Calculated properties

MACE-MPA-0 (machine-learned potential) predicts that Al4AsSb3 (I-42m) (remark: without LO-TO splitting) has a top optical phonon of 300 cm-1.

PET-OMat-S (machine-learned potential) predicts that VGeAs (No. 107) (remark: without LO-TO splitting) has a top optical phonon of 249 cm-1.